According to TPSS, WMg<sub>3</sub>O<sub>6</sub> [R-3] (remark: doubtful: it includes the strain energy of another functional's geometry) has an E<sub>f</sub> of -2.54 eV atom⁻¹. At the DFT-r2SCAN level, the (0001) surface of VCo3 [R-3m] (19.9 Å film) (remark: doubtful) shows a surface energy per unit area of 1.57 J/m2.